With r²SCAN+rVV10//rev-vdW-DF2, we obtain for CH<sub>3</sub>CH<sub>2</sub>OH* → CH<sub>3</sub>CHOH* + H* on Mo(110) precovered with 1.8 CH<sub>2</sub>CHCHCH<sub>2</sub>/nm² (surface cell area 1.12 nm²) (remark: the same calculation in rev-vdW-DF2 missed its lab check on clean surfaces' barriers; any barrier to entering the layer is left out) a TS energy vs. gas-phase reactant of -0.27 eV. Calculations on the reaction HCOOH* → HCOO* + H* on Rh(111) precovered with 4.0 C per nm² (1.01 nm² cell) with r²SCAN+rVV10//rev-vdW-DF2 (remark: the same calculation in rev-vdW-DF2 missed its lab check on clean surfaces' barriers; any barrier to entering the layer is left out; the slab's lower magnetic state isn't used) yield a TS energy vs. gas-phase reactant of -0.30 eV.